- Ga$_{4}$N$_{3}$P [No. 215]: PBEsol formation energy referenced to the F-43m phases of GaP and GaN 203.8 meV per atom